{"compound": "L12 Ni3Fe", "space_group": "Pm-3m", "method": "DFT-PBEsol", "net moment [μB per atom]": 1.18, "measured": "saturation moment per atom 1.22 μB (single crystal, 300 K, atomically ordered, volume magnetization)"}
{"compound": "AgAlCo", "space_group": "P3m1", "method": "DFT-r2SCAN", "net moment [μB per atom]": 0.49}
{"compound": "As₂Co₂Th", "system": "(100)-cut slab, thickness ≈ 8 Å, indices referred to the ordered cell", "method": "DFT (LDA)", "net moment [μB per atom]": 0.07}
{"compound": "Ga₂InMn₃Ni₆(10-10) surface", "space_group": "P-3m1", "system": "7.2 Å thick film", "method": "DFT-PBE", "net moment [μB per atom]": 1.09}